Simulation summary

Formula & System & Method & Remark & DW migration barrier, defect-free, same wall area [eV] \\
\hline
Al substituting for Hf at the 180° domain wall on (100) in ferroelectric orthorhombic (Pca2_1) Hf$_{0.5}$Zr$_{0.5}$O$_2$ & tetragonal distortion pattern retained, polar layers in registry, cations ordered in alternating (001) planes, q = -1, defect at fractional coordinates (0, 0, 0) of the nonpolar parent, 51 Å² of wall per defect, wall migration without O atoms leaving their cation tetrahedra & HSE06 on r2SCAN+rVV10 geometries & not checked against measurements; depends on the cell's width & 0.297 \\
N substituting for O at the 180° domain wall on (010) in ferroelectric orthorhombic (Pca2_1) Hf$_{0.5}$Zr$_{0.5}$O$_2$ & with the tetragonal pattern kept and the polar layers in register, cations ordered in planes that alternate along c, at -2% biaxial strain across the polar axis, charge -1, defect at (0.25, 0.75, 0.25) of the non-polar parent's cell, 3-fold O site, one defect per 53 Å² of wall, wall moving with oxygen staying in its cation tetrahedron & r2SCAN on r2SCAN+rVV10 geometries & not checked against measurements & 0.078 \\
Y in place of Al paired with O in place of N at the 180° domain wall on (10-10) in wurtzite AlN & the zigzag inversion boundary IDB*, charge +1, defect at (0.333, 0.667, 0) and (-0.333, 0.333, 0) of the non-polar parent's cell, one defect per 93 Å² of wall, wall moving held flat & HSE06 on r2SCAN+rVV10 geometries & not checked against measurements & 3.071 \\
Al substituting for Hf at the 180° domain wall on (010) in ferroelectric orthorhombic (Pca2_1) HfO$_2$ & DW type: tetragonal pattern conserved with no polar-layer offset, charge: -1, defect position in nonpolar parent cell: (0, 0, 0), DW area per defect: 53 Å², DW motion: O stays in its cation tetrahedron & PBEsol on r2SCAN+rVV10 geometries & not checked against measurements & 0.234 \\
La substituting for Hf at the 180° domain wall on (010) in ferroelectric orthorhombic (Pca2_1) Hf$_{0.5}$Zr$_{0.5}$O$_2$ & Pbca-like wall with tetragonal mode reversed and polar layers in registry, layered cation order along c, q = -1, defect at (0, 0, 0) in the nonpolar parent cell, one defect per 53 Å² of wall, wall motion with O passing through the cation plane & r2SCAN+rVV10 & not checked against measurements & 0.743 \\
proton bound to O at the 180° domain wall on (11-20) in R3c LiNbO3 & Y-wall, charge state +1, defect site (0.625, 0.875, 0.25) in rhombohedral coordinates of the non-polar reference structure, 82 Å² wall area per defect & r2SCAN on r2SCAN+rVV10 geometries & not checked against measurements & 0.214 \\
Gd in place of Hf at the 180° domain wall on (100) in polar orthorhombic (Pca21) HfO2 & with the tetragonal pattern reversed and the polar layers in register, charge -1, defect at (0, 0, 0) of the non-polar parent's cell, one defect per 51 Å² of wall, wall moving with oxygen crossing the cation plane & LDA on r2SCAN+rVV10 geometries & not checked against measurements & 0.124 \\
K-for-Ba substitution at the (100) 180° domain wall of tetragonal BaTiO$_3$ & epitaxially strained to SrTiO$_3$ (a and b fixed), charge state q = -1, defect at fractional coordinates (0, 0, 0) of the non-polar parent cell, one defect per 65 Å² of wall, planar wall motion & LDA on r2SCAN+rVV10 geometries & not checked against measurements; may not be converged with the cell's length & 0.350 \\
Sr substituting for Zr at the 180° domain wall on (010) in ferroelectric orthorhombic (Pca2_1) ZrO$_2$ & locally Pbca wall with tetragonal-mode reversal but no polar-layer shift, moving with O going through the metal plane, one q = -2 defect per 54 Å² of wall, located at (0, 0, 0) in the non-polar parent cell & PBEsol on r2SCAN+rVV10 geometries & not checked against measurements & 0.650 \\
Y in place of Hf paired with a vacancy of O at the 180° domain wall on (100) in polar orthorhombic (Pca21) Hf0.5Zr0.5O2 & with the tetragonal pattern reversed and the polar layers in register, cations ordered in planes that alternate along c, charge +1, defect at (0, 0, 0) and (0.25, -0.25, 0.25) of the non-polar parent's cell, 3-fold O site, one defect per 51 Å² of wall, wall moving with oxygen crossing the cation plane & r2SCAN on r2SCAN+rVV10 geometries & not checked against measurements & 0.105 \\
F-for-O substitution at the (100) 180° domain wall of tetragonal PbTiO$_3$ & epitaxially strained to SrTiO$_3$ (a and b fixed), charge state q = +1, defect at fractional coordinates (0.5, 0, 0.5) of the non-polar parent cell, one defect per 65 Å² of wall, planar wall motion & LDA on r2SCAN+rVV10 geometries & not checked against measurements; may not be converged with the cell's length & 0.360 \\
wurtzite GaN with a nitrogen vacancy at a 180° domain wall on the (21$\bar{3}$0) plane & IDB* model, kink interval 2½ cells, step mechanism: kink motion, charge: +3, wall area per defect: 87 Å² & r2SCAN+rVV10 & not checked against measurements & 1.138 \\